According to PET-OMAD-S (machine-learned potential), Hg4LaCd (P4/mmm) has a formation energy of -0.30 eV per atom.

At the PBEsol level, Hf3MoN4 (Pmm2) shows a formation energy of -1.46 eV per atom.

At the HSE06 level, BaAu2Ni (R-3m) shows a formation energy of -0.31 eV per atom.

Measurements on AgSbTe2 (Fm-3m) find a formation enthalpy of -44.5 kJ/mol (298 K, EMF). At the r²SCAN level, AgSbTe₂ (Pnma) shows a formation energy of -0.09 eV per atom.

According to HSE06, LaPt₄Zn (Cmmm) has a formation energy of -0.98 eV per atom.

At the PBEsol level, TaAu3 (I4/mmm) shows a formation energy of -0.03 eV per atom.

According to r2SCAN+SOC, Ag₃GeS₄ (I4̄2m) has a formation energy of -0.25 eV per atom.

According to SOGGA, Sb3AlN3P (P3m1) (remark: doubtful: it relaxed to a cell whose proportions differ from the given one's by over 8%) has a formation energy of 0.15 eV per atom.